bare m-HfO₂(1̄11) with adsorbed MoOCl₄, molecular adsorption, coverage 0.76 nm⁻²; r2SCAN+rVV10; shortest bond from adsorbate Cl to surface Hf: 2.54 Å; shortest bond from adsorbate Mo to surface O: 1.84 Å; largest change in Mo-Cl bond length on adsorption: 0.402 Å; largest change in Mo-O bond length on adsorption: 0.012 Å